Computed values

Formula; Space group; System; experiment; Method; Result
NaPrSnSe3; C2, no. 5; (001) slab; -; r2SCAN+rVV10; surface energy 0.46 J/m²
Ni3Ga2Ge; P6/mmm, no. 191; -; -; DFT-r2SCAN; "density 7.75 g/cm³; energy above competing phases 40 meV/atom; cohesive energy 4.24 eV/atom; states at Fermi level 0.53 per eV per atom"
magnesium sulfide (MgS); P42/mnm, no. 136; -; MgS (Fm-3m): formation enthalpy = -82 kcal/mol; DFT-r2SCAN; formation energy -1.63 eV per atom
NaMg2Bi2; C2/m, no. 12; -; -; r2SCAN+rVV10; "shear modulus 16 GPa; Young's modulus 39 GPa"